Q: What does HSE06, as a correction to r²SCAN+rVV10 give for a (001)-oriented surface of beta-ZrMo2O8 (remark: about 0.8 eV more on a face of like energy)?
A: The ionization potential from the HSE06 hybrid functional is 9.17 eV and the E_vac − E_C (HSE06) is 4.79 eV.

Task: estimate the HSE06, as a correction to r²SCAN+rVV10 result for a (100)-oriented surface of LiUO2(BO3) in P21/c, monoclinic.
Answer: ionization potential from the HSE06 hybrid functional 8.50 eV and E_vac − E_C (HSE06) 4.52 eV